First-principles data

1. Cr1 Ge1 La1 O5 in C2/c: r²SCAN net magnetic moment μ 0.00 μB/atom
2. kyanite (Al2SiO5): HSE06 theoretical electronic band gap 7.72 eV [measured: band gap 9.4 eV (kyanite, 300 K, normal-incidence specular reflectance)]